First-principles data

monoclinic HfSn<sub>2</sub>GeO<sub>8</sub> (Pm) was studied in r2SCAN+rVV10, where its elastic Debye temperature equals 380.1 K. Within rigid-ion Morse (force field), orthorhombic MgZnO<sub>2</sub> (Pmc2<sub>1</sub>) (uniaxial ε_[100] = +1.6%, ε<sub>⊥</sub> = 0) (remark: without LO-TO splitting) is found to have a top optical phonon of 626 cm-1. Within PBE, tetragonal VO<sub>2</sub> (I4/mmm) is found to have a net moment of 0.32 μB/atom. tetragonal HfTiSi<sub>2</sub>O<sub>8</sub> (I-4m2) was studied in PBEsol, where its volume equals 10.3 Å³/atom. Within RPBE, rhombohedral Li<sub>2</sub>TaSbO<sub>6</sub> (R3) (under biaxial strain of +2.4% in the (11-20) plane) (remark: doubtful) is found to have a mean electron mass of 0.65 m_e. orthorhombic Hf<sub>2</sub>ZrTiO<sub>8</sub> (Amm2) was studied in GW (G0W0@PBEsol), where its theoretical band gap equals 4.52 eV. Within LDA, orthorhombic NaLaTi<sub>2</sub>O<sub>6</sub> (Pmm2) is found to have a longest distance from O to its first shell of neighbours of 2.004 Å. Within PBEsol, rhombohedral Ge<sub>5</sub>S<sub>2</sub>Se<sub>3</sub> (R-3m) is found to have a volume of 21.2 Å³/atom. trigonal CdHgTe<sub>2</sub> (P3m1) was studied in PET-OMat-S (machine-learned potential), where its volume equals 36.7 Å³/atom. rhombohedral CdInAlO<sub>4</sub> (R3m) (+6.75% [11-20]/[0001] shear strain) was studied in PBE, where its energy relative to the unstrained cell equals 4.955 meV/atom and its shear stress equals 1.854 GPa. Within SevenNet-l3i5 (machine-learned potential), TiTa2W2Cr (C2/m) (+2.4% uniaxial strain along [100]) is found to have a volume of 16.5 Å³/atom. cubic NiSi<sub>2</sub> (Fm-3m) (uniaxial ε_[111] = +2%, ε<sub>⊥</sub> = 0) was studied in GFN1-xTB (tight binding) (remark: without LO-TO splitting), where its top optical phonon equals 180 cm-1.